Simulation summary

gas-phase ligand exchange Cu(dmap)2 + AlH3 → CuH(dmap) + AlH2(dmap), dmap: 1-dimethylamino-2-propoxide / ωB97M-V//ωB97X-D3(BJ) (remark: not checked against measurements; the saddle lies below the separated products) / activation enthalpy at 298 K relative to the separated reactants on the doublet surface -175.1 kJ/mol
gas-phase reaction HfCl4 + cyclo[NHSiH2NHSiH2] → Hf(NHSiH2NHSiH2Cl)Cl3, second reactant: a molecular model of a silazane ring of two Si; surface modeled: silicon nitride / ωB97M-V//ωB97X-D3(BJ) (remark: not checked against measurements; a structure keeps a stray imaginary mode) / H(TS) − H(separated reactants) at 298 K on the singlet (S = 0) surface -23.0 kJ/mol
gas-phase reaction Zr(N(CH3)2)3Cp → ZrH(N(CH3)2)2Cp + CH3NCH2 / optB88-vdW//PBE0-D3(BJ) (remark: the same calculation in ωB97M-V missed its lab check on main-group barriers; the saddle lies below the separated products) / ΔH‡_298 (single step) 170.8 kJ/mol
gas-phase reaction Al(CH3CH(CH2)CH3)2(acac) → AlH(CH3CH(CH2)CH3)(acac) + CH3C(CH2)CH3, acac: acetylacetonate / ωB97M(2)//PBE0-D3(BJ) (remark: the same calculation in ωB97M-V missed its lab check on main-group barriers) / ΔH‡_298 (single step) 204.8 kJ/mol
gas-phase reaction Ge(OMe)4 + H2S → Ge(OMe)3(SH) + MeOH / ωB97M-V//PBE0-D3(BJ) (remark: not checked against measurements; the barrier from the reactants' complex may be much higher) / ΔH‡ (298 K), one step, relative to separated reactants 72.7 kJ/mol / apparent Gibbs free energy barrier of the single step at 298 K and 1 bar, relative to infinitely separated reactants 121 kJ/mol / apparent Gibbs free energy barrier of the single step at 500 K and 1 bar, relative to infinitely separated reactants 152 kJ/mol / apparent Gibbs free energy barrier of the single step at 700 K and 1 bar, relative to infinitely separated reactants 183 kJ/mol
the gas-phase reaction SiH3(OEt) → SiH2 + EtOH / CCSD(T)//PBE0-D3(BJ) (remark: not checked against measurements) / ΔH^‡(298 K), single step 319.4 kJ/mol
the gas-phase ligand exchange InCl3 + SiH2Cl2 → InHCl2 + SiHCl3 / r2SCAN-D4//ωB97X-D3(BJ) (remark: not checked against measurements) / H(TS) − H(separated reactants) at 298 K on the singlet (S = 0) surface 57.7 kJ/mol
gas-phase protolysis Ni(CH2CHCH2)Cp + CH3OH → Ni(CH3O)Cp + CH3CHCH2 / ωB97M-V//ωB97X-D3(BJ) (remark: this method missed its lab check on activation energies) / enthalpy barrier at 298 K with respect to the free reactants on the triplet potential energy surface 59.8 kJ/mol
gas-phase addition of SiH4 to MoO2F2 to form Mo(SiH3O)(OH)F2 / ωB97M-V//ωB97X-D3(BJ) (remark: not checked against measurements) / H(TS) − H(separated reactants) at 298 K on the singlet (S = 0) surface 172.5 kJ/mol
gas-phase reaction InMe2(NHiPr) → InHMe2 + HN=CMe2 / r2SCAN-D4//PBE0-D3(BJ) (remark: not checked against measurements) / ΔH^‡(298 K), single step 101.8 kJ/mol
protonolysis reaction NbF5(g) + HCOOH(g) → Nb(HCOO)F4(g) + HF(g) / r2SCAN-D4//ωB97X-D3(BJ) (remark: the same calculation in ωB97M-V missed its lab check on activation energies; the saddle lies below the separated products) / H(TS) − H(separated reactants) at 298 K on the singlet (S = 0) surface -7.7 kJ/mol
gas-phase reaction MoBr5 + SiH4 → MoHBr4 + SiH3Br / ωB97M(2)//PBE0-D3(BJ) (remark: not checked against measurements) / ΔH‡ (298 K), one step, relative to separated reactants 53.9 kJ/mol
the gas-phase reaction Al(N(CH3)2)(C2H5)2 → AlH(C2H5)2 + CH3NCH2 / CCSD(T)//PBE0-D3(BJ) (remark: the same calculation in ωB97M-V missed its lab check on main-group barriers; the saddle lies below the separated products) / ΔH‡_298 (single step) 160.7 kJ/mol
gas-phase reaction Hf(N(CH3)2)4 + SiH3NHSiH3 → Hf(N(SiH3)2)(N(CH3)2)3 + HN(CH3)2, second reactant: a molecular model of an imide bridge; surface modeled: silicon nitride / r2SCAN-D4//ωB97X-D3(BJ) (remark: not checked against measurements) / H(TS) − H(separated reactants) at 298 K on the singlet (S = 0) surface -17.6 kJ/mol
gas-phase reaction CoCp2 + Si(NH2)4 → Co(NHSi(NH2)3)Cp + CpH, second reactant: a molecular model of an amino group; surface modeled: silicon nitride / PBE0-D3(BJ)//ωB97X-D3(BJ) (remark: not checked against measurements; the saddle lies below the separated products; another of the model's groups binds in the highest saddle, which may lie too low) / enthalpy of activation at 298 K relative to the separated reactants on the quartet path 69.2 kJ/mol
the gas-phase ligand exchange TaF5 + SiH2I2 → TaF4I + SiH2FI / ωB97M-V//ωB97X-D3(BJ) (remark: not checked against measurements) / H(TS) − H(separated reactants) at 298 K on the singlet (S = 0) surface 38.4 kJ/mol
the gas-phase reaction Al(CH3)2I → Al(CH2)I + CH4 / ωB97M-V//PBE0-D3(BJ) (remark: this method missed its lab check on main-group barriers) / ΔH‡_298 (single step) 339.7 kJ/mol
the gas-phase protolysis SiH(CH3)3 + HCOOH → SiH(CH3)2(OCHO) + CH4 / r2SCAN-D4//ωB97X-D3(BJ) (remark: the same calculation in ωB97M-V missed its lab check on activation energies) / H(TS) − H(separated reactants) at 298 K on the singlet (S = 0) surface 139.0 kJ/mol
the gas-phase reaction SiMeCl3 + H2O → SiMeCl2(OH) + HCl / ωB97M(2)//PBE0-D3(BJ) (remark: not checked against measurements; the barrier from the reactants' complex may be much higher) / ΔH‡ (298 K), one step, relative to separated reactants 81.1 kJ/mol
the gas-phase reaction Te(OiPr)2 → TeH(OiPr) + Me2CO / CCSD(T)//PBE0-D3(BJ) (remark: not checked against measurements) / ΔH^‡(298 K), single step 182.4 kJ/mol
gas-phase reaction CH3CH2OH + cyclo[CH2SiH2CH2SiH2] → CH3CH2OSiH2CH2SiH2CH3, second reactant: a molecular model of a carbosilane ring of two Si; surface modeled: a low-k organosilicate / CCSD(T)//ωB97X-D3(BJ) (remark: not checked against measurements) / H(TS) − H(separated reactants) at 298 K on the singlet (S = 0) surface 108.1 kJ/mol
the gas-phase reaction AlH2(dmap) → AlH2(CH3N(CH2)CH3) + CH3CHO, dmap: 1-dimethylamino-2-propoxide / r2SCAN-D4//PBE0-D3(BJ) (remark: the same calculation in ωB97M-V missed its lab check on main-group barriers; the saddle lies below the separated products) / ΔH‡_298 (single step) 231.0 kJ/mol
gas-phase reaction HfCp2Me2 + NH3 → HfCp2Me(NH2) + CH4 / PBE0-D3(BJ) (remark: not checked against measurements; the barrier from the reactants' complex may be much higher) / ΔH‡ (298 K), one step, relative to separated reactants 70.8 kJ/mol / entropic term ΔS‡ of the one-step barrier at 298 K and 1 bar, measured from separated reactants -159 J/(mol K)
gas-phase reaction BCl2(OMe) → BHCl2 + HCHO / ωB97M(2)//PBE0-D3(BJ) (remark: not checked against measurements) / ΔH^‡(298 K), single step 280.1 kJ/mol